formula, space group, system, method, remark, result
alpha-quartz SiO2, P3221, Hf–S defect pair (HfSi–SO), hybrid DFT (HSE06), some electrons of Hf_Si–S_O(-2) may be the host's own; the host may rearrange around Hf_Si–S_O(-2), binding energy (positive if they attract) (Fermi level at the conduction band's bottom) 1.54 eV
baddeleyite-type HfO2, -, Sc–Sr defect pair (ScHf–SrHf), PBE0, the host may rearrange around Sc_Hf–Sr_Hf(-1); the host may rearrange around Sr_Hf(0), binding energy (positive if they attract) (Sc_Hf(-1) + Sr_Hf(0) → Sc_Hf–Sr_Hf(-1)) 0.63 eV
monoclinic Ga2O3, -, Zn–Zn defect pair (ZnGa–ZnGa), hybrid DFT (HSE06), the host may rearrange around Zn_Ga–Zn_Ga(+1), binding energy (positive if they attract) (Fermi level at the host's own trapped hole's level) 0.60 eV
HfZrO4, Pc, "Al–Al defect pair (AlZr–AlZr), ordered alloy", hybrid DFT (HSE06), the host may rearrange around Al_Zr–Al_Zr(0); the host may rearrange around Al_Zr(+1), binding energy (positive if they attract) (Fermi level at the host's own trapped hole's level) 1.05 eV
h-BN, P63/mmc, Be on B's site next to a vacancy of N, PBE0, -, binding energy (positive if they attract) (Be_B(-1) + v_N(+1) → Be_B–v_N(0)) 2.98 eV; binding energy (positive if they attract) (Be_B(-1) + v_N(0) → Be_B–v_N(-1)) 1.90 eV; binding energy (positive if they attract) (Be_B(-1) + v_N(-1) → Be_B–v_N(-2)) 0.65 eV
α-quartz GeO2, -, germanium–oxygen divacancy (VGe–VO), hybrid DFT (HSE06), v_Ge–v_O can rearrange into a lower defect; v_Ge can rearrange into a lower defect, binding energy (positive if they attract) (v_Ge(0) + v_O(+1) → v_Ge–v_O(+1)) 4.06 eV; binding energy (positive if they attract) (v_Ge(-2) + v_O(0) → v_Ge–v_O(-2)) 3.12 eV
CuAu-I ordered InGaAs2, P-4m2, "C–H defect pair (C_As–H_i), ordered alloy", hybrid DFT (HSE06), -, binding energy (positive if they attract) (Fermi level at the valence band's top) 1.48 eV; binding energy (positive if they attract) (Fermi level at mid-gap) 1.48 eV; binding energy (positive if they attract) (Fermi level at the conduction band's bottom) 1.48 eV; binding energy (positive if they attract) (between neutral defects) 2.11 eV
w-AlN, -, Be–Mg defect pair (BeAl–MgAl), hybrid DFT (HSE06), -, binding energy (positive if they attract) (Be_Al(0) + Mg_Al(0) + h⁺ → Be_Al–Mg_Al(+1)) 0.22 eV; binding energy (positive if they attract) (Be_Al(0) + Mg_Al(0) → Be_Al–Mg_Al(0)) 0.17 eV; binding energy (positive if they attract) (Be_Al(0) + Mg_Al(-1) → Be_Al–Mg_Al(-1)) 0.08 eV; binding energy (positive if they attract) (Be_Al(-1) + Mg_Al(-1) → Be_Al–Mg_Al(-2)) -0.55 eV
monoclinic ZrO2, P21/c, Si on Zr's site next to interstitial H, hybrid DFT (HSE06), -, binding energy (positive if they attract) (Si_Zr(0) + H_i(+1) → Si_Zr–H_i(+1)) 0.76 eV; binding energy (positive if they attract) (Si_Zr(0) + H_i(-1) → Si_Zr–H_i(-1)) 1.74 eV
4H-SiC, -, Sc–Sc defect pair (ScSi–ScSi), hybrid DFT (HSE06), -, binding energy (positive if they attract) (Sc_Si(0) + Sc_Si(0) → Sc_Si–Sc_Si(0)) -0.02 eV; binding energy (positive if they attract) (Sc_Si(-1) + Sc_Si(0) → Sc_Si–Sc_Si(-1)) -0.03 eV; binding energy (positive if they attract) (Sc_Si(-1) + Sc_Si(-1) → Sc_Si–Sc_Si(-2)) -0.48 eV
InGaZnO4, P2/m, "Ga–Mg defect pair (GaZn–MgZn), ordered alloy", PBE0, -, binding energy (positive if they attract) (Ga_Zn(+1) + Mg_Zn(0) → Ga_Zn–Mg_Zn(+1)) 0.01 eV
Si2N2O, Cmc21, C–P defect pair (CN–PSi), hybrid DFT (HSE06), -, binding energy (positive if they attract) (Fermi level at the valence band's top) 0.32 eV; binding energy (positive if they attract) (Fermi level at mid-gap) 1.72 eV; binding energy (positive if they attract) (between neutral defects) 4.43 eV
diamond cubic Si, -, Te–C defect pair (Te_Si–C_i), hybrid DFT (HSE06), -, binding energy (positive if they attract) (Fermi level at the valence band's top) 0.54 eV
fluorite CaF2, -, O–vacancy defect pair (OF–VCa), hybrid DFT (HSE06), O_F–v_Ca(-3) may not be converged; O_F–v_Ca can rearrange into a lower defect, binding energy (positive if they attract) (O_F(-1) + v_Ca(-2) → O_F–v_Ca(-3)) -1.77 eV
cubic Y2O3, Ia-3, interstitial H next to interstitial H, hybrid DFT (HSE06), -, binding energy (positive if they attract) (H_i(+1) + H_i(+1) → H_i–H_i(+2)) -0.24 eV; binding energy (positive if they attract) (H_i(-1) + H_i(+1) → H_i–H_i(0)) 0.41 eV; binding energy (positive if they attract) (H_i(-1) + H_i(-1) → H_i–H_i(-2)) -0.32 eV
A-La2O3, -, Y–vacancy defect pair (YLa–VLa), hybrid DFT (HSE06), the host may rearrange around Y_La–v_La(0); the host may rearrange around v_La(0), binding energy (positive if they attract) (Y_La(0) + v_La(0) → Y_La–v_La(0)) 0.24 eV